Formula & Symmetry & Functional & Density of states within about 0.2 eV of the Fermi level [states/eV per atom] \\
\hline
Al3Au4Sn & #229 & r2SCAN meta-GGA & 0.394 \\